Simulation summary

| formula | system | functional | remark | result |
|---|---|---|---|---|
| gaseous Zr(NH2)3(NMe2) | name: triamido(dimethylamido)zirconium | ωB97X-D3(BJ) | - | shortest Zr–N bond length (central atom to ligand) 2.027 angstrom; longest center-to-ligand Zr–N distance 2.060 angstrom; N-Zr-N bond angle (min.) 107 degrees; maximum N-Zr-N angle 113 degrees |
| gaseous Zr(NH2)(NMe2) | name: amido(dimethylamido)zirconium | ωB97X-D3(BJ) | a ground state's spin is unsure | shortest Zr–N bond length (central atom to ligand) 2.006 angstrom; longest center-to-ligand Zr–N distance 2.020 angstrom; N-Zr-N bond angle 125 degrees |